When Ta2W2Mo [I4mm] is calculated with DFT (r2SCAN), the phonon-limited in-plane resistivity ρ_ab at room temperature is 4.333 μΩ·cm, the phonon-limited resistivity along the c axis at room temperature is 6.314 μΩ·cm, the electron-phonon coupling strength λ is 0.214 and the electron MFP at room temperature is 19.56 nm.
When Au2BaP4 [I4/mmm] is calculated with DFT (r2SCAN), the phonon-limited in-plane resistivity ρ_ab at room temperature is 205.1 μΩ·cm, the phonon-limited resistivity along the c axis at room temperature is 78.95 μΩ·cm, the electron-phonon coupling strength λ is 1.029 and the electron MFP at room temperature is 3.909 nm.
When Zn2PtBaSi [I4mm] (constrained to the BaPtZn2Ge lattice) is calculated with DFT (r2SCAN), the phonon-limited in-plane resistivity ρ_ab at room temperature is 33.41 μΩ·cm, the phonon-limited resistivity along the c axis at room temperature is 18.21 μΩ·cm, the electron-phonon coupling strength λ is 0.422 and the electron MFP at room temperature is 8.367 nm.
We ran DFT (r2SCAN) on Al6Zn2Rh [P-62m] and found that its phonon-limited in-plane resistivity ρ_ab at room temperature is 23.02 μΩ·cm, its phonon-limited resistivity along the c axis at room temperature is 11.98 μΩ·cm, its electron-phonon coupling strength λ is 0.608 and its electron MFP at room temperature is 8.816 nm.
When MoNb2TaP4 [P3m1] (constrained to the TaW2MoP4 lattice) is calculated with DFT-PBEsol, the phonon-limited in-plane resistivity ρ_ab at room temperature is 22.49 μΩ·cm, the phonon-limited resistivity along the c axis at room temperature is 20.83 μΩ·cm, the electron-phonon coupling strength λ is 0.190 and the electron MFP at room temperature is 12.24 nm.
We ran DFT (r2SCAN) on ScRuPtSn [I-4m2] and found that its phonon-limited in-plane resistivity ρ_ab at room temperature is 38.13 μΩ·cm, its phonon-limited resistivity along the c axis at room temperature is 4.998 μΩ·cm, its electron-phonon coupling strength λ is 0.230 and its electron MFP at room temperature is 18.09 nm.
We ran DFT-PBEsol on MgYB4 [P6/mmm] (superlattice period 2 + 2) and found that its phonon-limited in-plane resistivity ρ_ab at room temperature is 18.33 μΩ·cm, its phonon-limited resistivity along the c axis at room temperature is 51.70 μΩ·cm, its electron-phonon coupling strength λ is 0.523 and its electron MFP at room temperature is 7.000 nm.
We ran DFT-PBEsol on Ti4C2SbTe [P-6m2] (constrained to the Hf4C2SbTe lattice) and found that its phonon-limited in-plane resistivity ρ_ab at room temperature is 43.13 μΩ·cm, its phonon-limited resistivity along the c axis at room temperature is 95.13 μΩ·cm, its electron-phonon coupling strength λ is 0.487 and its electron MFP at room temperature is 3.487 nm.
We ran DFT (r2SCAN) on CuAu [P-6m2] and found that its phonon-limited in-plane resistivity ρ_ab at room temperature is 4.941 μΩ·cm, its phonon-limited resistivity along the c axis at room temperature is 5.089 μΩ·cm, its electron-phonon coupling strength λ is 0.319 and its electron MFP at room temperature is 17.17 nm. As measured, CuAu (Fm-3m) has a resistivity of 14 μΩ cm (atomically disordered).
We ran DFT (r2SCAN) on YCaSe2 [R-3m] and found that its phonon-limited in-plane resistivity ρ_ab at room temperature is 25.44 μΩ·cm, its phonon-limited resistivity along the c axis at room temperature is 36.40 μΩ·cm, its electron-phonon coupling strength λ is 0.362 and its electron MFP at room temperature is 6.681 nm.
When AlGaNAs [P3m1] (at 3 GPa) is calculated with DFT (r2SCAN), the phonon-limited in-plane resistivity ρ_ab at room temperature is 42.01 μΩ·cm, the phonon-limited resistivity along the c axis at room temperature is 56.19 μΩ·cm, the electron-phonon coupling strength λ is 0.263 and the electron MFP at room temperature is 17.03 nm.
We ran DFT-PBEsol on SnCu2Ag [I-4m2] (constrained to the AgCu2Al lattice) and found that its phonon-limited in-plane resistivity ρ_ab at room temperature is 3.919 μΩ·cm, its phonon-limited resistivity along the c axis at room temperature is 4.038 μΩ·cm, its electron-phonon coupling strength λ is 0.193 and its electron MFP at room temperature is 24.80 nm.
When NiRhSi4 [R-3m] is calculated with DFT (r2SCAN), the phonon-limited in-plane resistivity ρ_ab at room temperature is 12.47 μΩ·cm, the phonon-limited resistivity along the c axis at room temperature is 16.02 μΩ·cm, the electron-phonon coupling strength λ is 0.321 and the electron MFP at room temperature is 14.16 nm.
When InPt5As [P4/mmm] is calculated with DFT (r2SCAN), the phonon-limited in-plane resistivity ρ_ab at room temperature is 18.07 μΩ·cm, the phonon-limited resistivity along the c axis at room temperature is 11.60 μΩ·cm, the electron-phonon coupling strength λ is 0.107 and the electron MFP at room temperature is 32.30 nm.
When AuLa2O2 [I4/mmm] is calculated with DFT (r2SCAN), the phonon-limited in-plane resistivity ρ_ab at room temperature is 17.92 μΩ·cm, the phonon-limited resistivity along the c axis at room temperature is 1343 μΩ·cm, the electron-phonon coupling strength λ is 0.258 and the electron MFP at room temperature is 10.72 nm.
When Ag3Cd [P-6m2] is calculated with DFT (r2SCAN), the phonon-limited in-plane resistivity ρ_ab at room temperature is 4.101 μΩ·cm, the phonon-limited resistivity along the c axis at room temperature is 3.347 μΩ·cm, the electron-phonon coupling strength λ is 0.242 and the electron MFP at room temperature is 27.04 nm.